First-principles data

At the r2SCAN+U+rVV10 level, Ga2TiO4Se (space group I222) shows a magnetization M of 0.00 μ_B/atom. According to r2SCAN+rVV10, Hg2OS (space group P3) has a magnetization M of 0.00 μ_B/atom.